Computed values

V segregated at the Σ5 (210)[001] symmetric tilt grain boundary in fcc Cu, energetically preferred site, 0.86 nm² of boundary area per solute atom | r2SCAN meta-GGA | shortest V-Cu distance from the solute: 2.64 Å | Bader charge of the V solute: 1.02 e | Hirshfeld magnetic moment of the V solute: 2.38 μB | Voronoi volume of the V solute: 14.0 Å³